Compound  System  Theory  Remark  Peak cross-section of the O K-edge absorption (the only peak) [Mb]
amorphous InGaZnO4 of low density (5.53 g/cm³)  O atom (neighbours Ga at 1.82 Å (which has 4 O), Ga at 1.89 Å (3 O), In at 2.06 Å (5 O); 3.01 Å from the defect) at an O vacancy (charge 0; the missing O was bonded to 2 In, 1 Ga and 1 Zn; nearest metals Ga at 1.4 Å, Zn at 1.6 Å, In at 2.5 Å, In at 2.9 Å and Ga at 3.1 Å), 1 eV broadening, energy scale calibrated to ZnO's measured peak  r2SCAN with half a core hole  not checked against measurements; a learned potential made the glass  1.18